| Formula | Space group | Case | Theory | Mean density of states in a window of roughly ±0.2 eV centred on EF [states/eV per atom] | Spin polarization around the Fermi energy [%] | Highest spin magnetic moment among all atomic sites [Bohr magnetons] |
|---|---|---|---|---|---|---|
| Ni3Ga | Pm-3m | (111) surface, 8.1 Å film | DFT-PBE | 0.930 | -43.05 | 0.301 |